At the HSE06 ΔSCF on r2SCAN geometries level, an In atom (neighbours O at 2.05, 2.11, 2.16, 2.20, 2.23 and 2.37 Å; nearest metal Zn at 2.97 Å) in amorphous InGaZnO₄ with a low mass density of 5.53 g cm⁻³ (quenched sample no. 7, free of defects) (remark: not checked against measurements; a learned potential made the glass) shows an In 3d BE shift vs. mean In BE of the defect-free film of -0.09 eV.